DFT results

Q: What does DFT (r2SCAN) give for a neutral platinum-site vacancy in TiMo5PtAl (Pmm2, #25) (32-atom cell, μi = μi(pure element))?
A: The formation energy is 4.23 eV.